First-principles data

ordered Zr0.5Ti0.5O2 in Cmmm, orthorhombic was studied in PBEsol, where its mean atomic volume equals 11.5 A^3/atom.
Nb2CN in C2/m (+3% uniaxial strain along [100]) was studied in PET-MAD-S 1.6 (machine-learned potential), where its mean atomic volume equals 11.4 A^3/atom.